VB$_{3}$ [C2/m], Vac$_\text{B}$ (q = 0) (7-fold site), 24-atom supercell, V-rich conditions by DFT (r2SCAN) => E$_{form}$ 1.97 eV
SrZnO$_{2}$ [Pna2$_{1}$], (010) slab, 10.8 Å slab by DFT (r2SCAN) => ionization potential 4.15 eV
epsilon-Au$_{3}$In, (001) slab, 20.5 Å slab by DFT (r2SCAN) => D(E) averaged from about 0.2 eV below to about 0.2 eV above E$_{F}$ 0.284 states/eV per atom
Ta$_{5}$Ru [C2/m], (100) slab, 9.7 Å slab by DFT (PBEsol) => surface energy 3.40 J/m^2
V$_{4}$CrMn [P4/mmm] by DFT (r2SCAN) => D(E) averaged from about 0.4 eV below to about 0.4 eV above E$_{F}$ 0.844 states/eV per atom
Nb$_{2}$MoNi [P4/mmm], (110) slab, 9.1 Å slab by HISS => calculated band gap 0.00 eV
V5Pd [C2/m], (100) surface, 13.3 Å film by hybrid DFT (HSE06) => workfunction 3.97 eV
ZrAu$_{3}$Al$_{2}$ [P6$_{3}$/mmc], Pd$_\text{Au}$ (11-fold site), 1-in-18 replacement by DFT (LDA) => D(E) averaged from about 0.4 eV below to about 0.4 eV above E$_{F}$ 0.423 states/eV per atom
AlB2-type CrB$_{2}$, Lu$_\text{Cr}$, 1-in-8 replacement by MGGAC => D(E) averaged from about 0.4 eV below to about 0.4 eV above E$_{F}$ 0.293 states/eV per atom, spin polarization near the Fermi level 45.13 %, net μ$_{spin}$ per cell 14.45 Bohr magnetons, maximum local spin moment 2.297 Bohr magnetons
UMn$_{4}$P$_{2}$ [P4$_{2}$/mnm], (001) slab, 7.1 Å slab by DFT (LDA) (remark: doubtful) => net magnetization 0.52 μ_B/atom
Si$_{11}$C [P$\bar{4}$m2], V$_\text{Si}$ (q = 0) (site 5 of 6), cell size N$_{atoms}$ = 48 by DFT (PBEsol) => D(E) averaged from about 0.4 eV below to about 0.4 eV above E$_{F}$ 0.167 states/eV per atom
CoCu3Al5 [I-4m2], (100) surface, 6.0 Å film by hybrid DFT (HSE06) => calculated band gap 0.00 eV
CaMg$_{4}$Ag$_{2}$ [P4$_{2}$/mnm] by DFT (PBEsol) => K$_{0}$ 46 GPa
ordered Hf$_{0.8}$Ti$_{0.2}$C [I4/m] by rev-vdW-DF2 => calculated band gap 0.00 eV
CdSnS$_{2}$ [P6$_{3}$mc], (11$\bar{2}$0) slab, 6.0 Å slab by DFT (LDA) (remark: doubtful: it includes the strain energy of another functional's geometry) => surface energy 0.45 J/m^2
Pd$_{4}$AsN$_{7}$ [R3] by PBEsol+DMFT => largest screened d-shell local moment in the paramagnetic phase 0.012 Bohr magnetons, largest instantaneous d-shell magnetic moment 0.865 Bohr magnetons